Computed values

CeAsO in I4/mmm, (103) surface; DFT (r2SCAN) (remark: perhaps lowered by a distortion); specific surface energy: 0.7 J m⁻²
Co2PtNb4Se12 in C2/m, (20-1) surface plane, no spin; r2SCAN+rVV10; specific surface energy: 0.2 J m⁻²